formula & system & method & mean N bond length [Å] \\
\hline
t-phase ZrO2 (P42/nmc) doped with 6.25% Nb (cation-site basis) and 3.12% N (anion-site basis) & stress-free, one quasi-random Zr30Nb2O62N2 cell & r²SCAN+rVV10 & 2.020 \\